With PBEsol, we obtain for Cu occupying Al sites at the coincidence-lattice interface of Al3Sc(111) against N-terminated TaN(0001) (WC structure) (areal solute density 1/0.87 nm⁻², commensurate 1:4 surface cells, θ = 0°, ε(TaN) = -1.6%, -1.6%) (remark: not checked against measurements; an idealized interface, with no sites tried inside the TaN) a minimum segregation energy over all sites, relative to a substitutional site in bulk Al3Sc (negative if bound) of 0.08 eV.